Calculated properties

formula, space group, case, functional, remark, result
CGeSi12, No. 160, -, DFT-HSE06, -, average DOS within approximately ±0.4 eV of the Fermi level 0.026 states/eV per atom
C4Hf5N, No. 12, "neutral interstitial O (O_i), 30-atom supercell", r²SCAN+D3(BJ)-ATM, -, average DOS within approximately ±0.4 eV of the Fermi level 0.147 states/eV per atom
HfZr2TiN4, P3m1, "Ru substituting for Zr (site 2 of 2), 1 in 8", DFT-r2SCAN, -, average DOS within approximately ±0.4 eV of the Fermi level 0.294 states/eV per atom
In2Pt3, No. 194, "Bi at the In position (Bi_In) (site 3 of 3), 1 of 16 replaced", BLYP, -, average DOS within approximately ±0.4 eV of the Fermi level 0.253 states/eV per atom
Ru5Rh2Al7, P2/m, "Si substituting for Al (site 3 of 4), 1 in 14", r²SCAN+rVV10, -, average DOS within approximately ±0.4 eV of the Fermi level 0.512 states/eV per atom
ScGe2, Cmcm, -, r²SCAN+SOC, doubtful, average DOS within approximately ±0.4 eV of the Fermi level 0.372 states/eV per atom
φ-Al10Mn3, -, "As at the Al position (As_Al) (12-fold site), 1 of 20 replaced", DFT-r2SCAN, -, average DOS within approximately ±0.4 eV of the Fermi level 0.382 states/eV per atom; DOS spin polarization near E_F -15.20 %; net magnetic moment of the simulation cell (spin only) 11.02 Bohr magnetons; maximum atom-resolved spin moment 2.098 Bohr magnetons
C3Hf4N4Ti3, No. 160, -, DFT-PBEsol, -, average DOS within approximately ±0.4 eV of the Fermi level 0.304 states/eV per atom